Calculated properties

A Ga atom (bonded to 4 O; 3.91 Å from the defect) at an O vacancy holding one H (charge -1; as H on metal; the missing O was bonded to 1 In, 2 Ga and 1 Zn; nearest metals Ga at 2.0 Å, Zn at 2.0 Å, Ga at 2.2 Å, In at 2.4 Å and Zn at 3.3 Å) in InGaZnO4 with an amorphous structure was studied in r²SCAN (remark: not checked against measurements; a learned potential made the glass; it may ionize in a larger cell; metals trap two of the electrons, and in HSE06 such forms are almost never as stable as charge +1; without the cell's charged background, about 0.2 eV higher per unit of positive charge; with the core hole its sign may differ), where its initial-state Ga 1s core-level binding energy shift relative to the Ga average in the defect-free film equals 0.21 eV and its initial-state ΔBE(Ga 1s) vs. the same atom without the defect equals 0.08 eV.